First-principles data

r²SCAN gives triclinic Ga2SrBaSe5 (P-1) a volume of 30.6 Å³ per atom.

r²SCAN predicts that orthorhombic NbAl3O6 (Cmcm) has a volume of 9.9 Å³ per atom.